## Ta2Si (#140)
TM results
average DOS within approximately ±0.4 eV of the Fermi level: 0.582 states/eV per atom

## PbNbMg2 (#12)
HSE06 results
average DOS within approximately ±0.4 eV of the Fermi level: 0.427 states/eV per atom

## 4Hb-TaS2 (#194), -0.5% isotropic strain within the (0001) plane
r²SCAN+D3(BJ) results
average DOS within approximately ±0.4 eV of the Fermi level: 0.504 states/eV per atom
energy relative to the unstrained structure: 0.776 meV atom⁻¹
direction-averaged in-plane stress σ_ip (positive for tension): -1.306 GPa

## ZrTa3Si4Te4 (I4mm), -1.2% biaxial strain in the (001) plane
rVV10 results
average DOS within approximately ±0.4 eV of the Fermi level: 0.392 states/eV per atom
energy relative to the unstrained structure: 4.065 meV atom⁻¹
direction-averaged in-plane stress σ_ip (positive for tension): -2.411 GPa

## In4Pt7Pd (#2)
HSEsol results
average DOS within approximately ±0.4 eV of the Fermi level: 0.267 states/eV per atom
mixing enthalpy with respect to C2/m Pd2In and C2/m Pt2In: -9.952 meV atom⁻¹

## SrYGa4 (F-43m)
LDA results
average DOS within approximately ±0.4 eV of the Fermi level: 0.478 states/eV per atom

## PdCuBa4O6 (#12)
LDA+U results
average DOS within approximately ±0.4 eV of the Fermi level: 0.372 states/eV per atom

## Al5B2P2N5 (#160)
PBEsol results
average DOS within approximately ±0.4 eV of the Fermi level: 0.116 states/eV per atom

## La6Sb2BiAs3 (#5)
r²SCAN results
average DOS within approximately ±0.4 eV of the Fermi level: 0.119 states/eV per atom
highest Γ-point phonon frequency of the simulation cell: 153.9 1/cm
mixing enthalpy with respect to Immm La3SbAs2 and Immm La3SbBi2: 11.02 meV atom⁻¹

## ScIrRhAl (I-4m2)
r²SCAN+SOC results
average DOS within approximately ±0.4 eV of the Fermi level: 0.196 states/eV per atom

## Sn2MoHfS8 (#12), (010) plane strained biaxially by +1.5%, remaining dimensions unchanged
HSE06 results
average DOS within approximately ±0.4 eV of the Fermi level: 0.211 states/eV per atom
energy relative to the unstrained structure: 3.487 meV atom⁻¹
direction-averaged in-plane stress σ_ip (positive for tension): 1.582 GPa

## IrMo (#123)
revTPSS results
average DOS within approximately ±0.4 eV of the Fermi level: 0.605 states/eV per atom

## Al3Os2Mn (#65)
AM05 results
average DOS within approximately ±0.4 eV of the Fermi level: 0.552 states/eV per atom
maximum local spin moment: 2.889 μ_B

## Zn2Sc (#65)
PBEsol results
average DOS within approximately ±0.4 eV of the Fermi level: 0.687 states/eV per atom
direction-averaged Drude plasma frequency: 5.678 eV
ω_p (basal plane): 4.947 eV
c-axis Drude plasma frequency: 6.913 eV
(ρλ)_avg over directions: 8.906 10⁻¹⁶ Ω m²
product of resistivity and electron mean free path in the ab plane: 11.28 10⁻¹⁶ Ω m²

## RhBaSi3 (#42)
HSE06 results
average DOS within approximately ±0.4 eV of the Fermi level: 0.344 states/eV per atom

## Fe4Al3Ge (Im-3m)
HSE06 results
average DOS within approximately ±0.4 eV of the Fermi level: 0.200 states/eV per atom
spin polarization around the Fermi energy: -33.93 %
maximum local spin moment: 0.801 μ_B